DFT results

BaSrZrGeO<sub>6</sub> (F-43m, #216), K-for-Ba substitution, 1-in-4 replacement / WC (remark: doubtful: it includes the strain energy of another functional's geometry) / substitution energy E<sub>sub</sub> 4.4 eV
1T-TaS<sub>2</sub>, Cl-for-S substitution, 1-in-18 replacement / PBE+D3(BJ) / substitution energy E<sub>sub</sub> -0.5 eV